Crystal; Case; Method; Remark; Overall reaction energy per atom removed [eV]
bare (01-12) face of alpha-phase Fe2O3; reaction Fe* + 3 Hhfac(g) → Fe vacancy holding 3 H + Fe(hfac)3(g) at a top Fe atom (originally bonded to 5 O), surface unit cell of 1.35 nm²; RPBE//r²SCAN+rVV10; "r2SCAN+rVV10 missed its lab check on which materials etch; another spin state is close in energy"; -0.67
GaF3(01-12) carrying one additional GaF3 formula unit; reaction Ga* + 3 F* + 3 CH3OH(g) → Ga(OCH3)3(g) + 3 HF(g) at the added Ga atom (originally bonded to 6 F), surface unit cell of 2.01 nm²; ωB97M-V//r²SCAN+rVV10; r2SCAN+rVV10 missed its lab check on which materials etch; 3.59